Computed values

According to DFT-HSE06, H substituting for N (site 1 of 3) in HfNb2N3 (space group P-6m2) (1 in 24) has a substitution energy of 3.02 eV.

At the DFT-PBEsol level, Li_{Au} (16-fold site) in Au6Cu7 (space group R-3m, rhombohedral) (1 in 24) shows a density of states within about 0.4 eV of the Fermi level of 0.309 states/eV per atom.

According to r²SCAN+rVV10, a neutral Bi-on-Ge antisite (next to 3 S) in Ge2Bi2STe4 (space group R3m) (36-atom cell, from the pure elements) has a defect formation energy of -0.27 eV.

According to r²SCAN-L, CoCu3 (space group P-6m2, hexagonal) (remark: doubtful: it includes the strain energy of another functional's geometry) has an energy of formation of 0.09 eV/atom.

According to DFT (LDA), Sc3BiS6 (space group P21/m, monoclinic) has a hole mass (harmonic mean over directions) of 0.761 m_e.

According to r²SCAN+rVV10, Se_{P} (next to 1 Al and 3 Ga) in Ga2AlBP4 (space group P3m1, trigonal) (1 in 16) has a substitution energy of 0.77 eV.

According to DFT-PBEsol, ZrV4Ru5 (space group P4/mmm, tetragonal) has a bulk modulus of 242 GPa.

At the MACE-MPA-0 (machine-learned potential) level, neutral Ga_{As} (site 3 of 3) in Ga6AlAs7 (space group R3, rhombohedral) (42-atom cell, from the pure elements) shows a defect formation energy of 1.46 eV.

According to rVV10, Hf substituting for Zr in Mg2ZrPt3 (space group P4/mmm) (1 in 4) has a density of states within about 0.4 eV of the Fermi level of 0.544 states/eV per atom.

At the WC level, WIr(110) surface (space group P4/mmm, tetragonal) (7.8 Å film) (remark: doubtful: it includes the strain energy of another functional's geometry) shows a surface energy of 3.94 J/m2.

According to PET-OMat-S (machine-learned potential), MoWCoNi4Cu (space group I4mm, tetragonal) has a transverse speed of sound in a polycrystal of 2.338 km/s and an elastic Debye temperature of 342.3 K.

At the MACE-MPA-0 (machine-learned potential) level, Rh_{Ta} in M-type gadolinium tantalate (1 in 4) shows a substitution energy of 9.39 eV.

At the TM level, AuAsTe(110) surface (space group P21/c, monoclinic) (8.4 Å film) shows a surface energy of 0.53 J/m2.

According to DFT-r2SCAN, O_{F} in ordered Sr0.5Ca0.5F (space group R-3m, rhombohedral) (12.5% O) has a lattice constant a of 4.071 Å, a lattice constant c of 19.14 Å, a mean distance from the doped site to its 4 nearest neighbours of 2.362 Å and a change in volume per atom of -0.592 %.

At the DFT-PBEsol level, a (10-11) film of VB2 (about 8 Å thick, with Hf for the outermost V) shows a density of states within about 0.2 eV of the Fermi level of 0.336 states/eV per atom.

According to r²SCAN+rVV10, Ag_{Pb} (5-fold site) in Pb3CdS4 (space group Imm2, orthorhombic) (1 in 9) has a lattice constant a of 3.904 Å, a lattice constant b of 8.220 Å, a lattice constant c of 12.06 Å, a mean distance from the doped site to its 5 nearest neighbours of 2.670 Å and a change in volume per atom of -2.566 %.